Compound & Space group & System & Method & Remark & Density of states within about 0.4 eV of the Fermi energy [states/eV per atom] \\
\hline
Cu₁₄InGa & P4/mmm & - & rMS-RPBEl & - & 0.298 \\
AgCu₂Al₄ & R3̄m & - & vdW-DF-cx & - & 0.293 \\
In₆GaBi & P4/mmm & neutral antisite Bi on the Ga sublattice, 32-atom cell & LDA & - & 0.488 \\
A15 Nb₃Ir & - & - & r²SCAN & doubtful: the average over energy may be far from the value at the Fermi level itself, and can even change the other way & 0.680 \\